| formula | space group | method | volume per atom [Å3/atom] |
|---|---|---|---|
| rock-salt InSe | Fm-3m | DFT (PBEsol) | 24.5 |